rhombohedral Al2PAs [R3m] by DFT (PBE) → vt (polycrystal) 3.803 km s⁻¹, elastic Debye temperature θD 447.9 K
cubic Th3YN4 [Pm-3m] by PET-MAD-S 1.6 (machine-learned potential) → vt (polycrystal) 2.785 km s⁻¹, elastic Debye temperature θD 363.6 K
MgSn3Se4 [Pm-3m] by DFT (PBE) → vt (polycrystal) 2.270 km s⁻¹, elastic Debye temperature θD 252.3 K
monoclinic Ga3AlBe2O8 [Pm] by MACE-MPA-0 (machine-learned potential) → vt (polycrystal) 3.739 km s⁻¹, elastic Debye temperature θD 554.8 K
monoclinic Sc4O3SeS2 [C2] by SevenNet-l3i5 (machine-learned potential) → vt (polycrystal) 2.970 km s⁻¹, elastic Debye temperature θD 390.1 K
Ca4I5Br3 [Cm] by PET-OMat-S (machine-learned potential) → vt (polycrystal) 1.391 km s⁻¹, elastic Debye temperature θD 134.2 K
rhombohedral InAl3CdMgS8 [R3m] by PET-OMAD-S (machine-learned potential) → vt (polycrystal) 2.960 km s⁻¹, elastic Debye temperature θD 365.1 K
cubic Cs2BrCl [Fm-3m] by PBE+D3(BJ) → vt (polycrystal) 1.456 km s⁻¹, elastic Debye temperature θD 143.6 K